We ran r²SCAN on rock-salt yttrium(III) nitride (Fm-3m) and found that its density is 5.82 g/cm^3, its E<sub>hull</sub> (compound itself excluded from the hull) is -334 meV atom⁻¹ and its cohesion energy is 6.41 eV atom⁻¹. In experiments on YN (Fm-3m), the density is 5.89 g/cm³ (X-ray density) and the cohesive energy is 1197 kJ/mol (heats of formation).